Simulation summary

CoPtGeSi [Pmn21] by MACE-MPA-0 (machine-learned potential) -> V/N 14 Å3/atom
K2O [P-3, #147], N substituting for O (6-fold site), site fraction 1/9 by PBE (remark: doubtful) -> max. atomic spin moment ms 0.538 μB
W2Mo2SSe7 [P3m1, #156], vanadium substituting for W (site 2 of 2), site fraction 1/6 by PBE+D3(BJ) (remark: doubtful: the moment doesn't fit the electron count, so bands are partly filled on this k-mesh) -> total spin moment per cell 0.506 μB, max. atomic spin moment ms 0.225 μB
Ba2SrZr2SnO9 [Cmmm, #65] by rigid-ion Morse (force field) -> V/N 14 Å3/atom
Pt2Ni3 [C2/m, #12] by vdW-DF-cx (remark: doubtful: it includes the strain energy of another functional's geometry) -> ΔEf -0.1 eV atom⁻¹
rocksalt TbSe (1 1 0) [Fm-3m, #225], t_film = 4.1 Å by MACE-MPA-0 (machine-learned potential) -> surface energy σ 0.7 J/m2
wurtzite CdTe (11-20) [P63mc, #186], t_film = 9.2 Å by PBE0@PBE -> electron affinity 3.3 eV [experiment: CdTe (cubic, F-43m): electron affinity 4.28 eV]
Mg2ZnO3 [P-3m1, #164], Cd substituting for Zn, site fraction 1/6 by PBEsol -> computed widest band gap in the vicinity of the Fermi level 1.985 eV, computed energy separation between the highest filled and lowest empty states 1.985 eV
scheelite-type ZrGeO4 (0 0 1), t_film = 7.9 Å by PBEsol -> surface energy σ 1.1 J/m2
Lu4S5O [C2, #5] by r²SCAN -> V/N 22 Å3/atom
ordered PbTe0.5S0.5 (11-20) [R-3m, #166], t_film = 4.4 Å by r²SCAN -> electron affinity 3.2 eV
Al2TaNbO8 [Cm, #8] by PBEsol (remark: doubtful: the cell and its end members may not have kept one structure) -> enthalpy of mixing ΔH_mix from the Cmc21 end members AlTaO4 and AlNbO4 1.204 meV atom⁻¹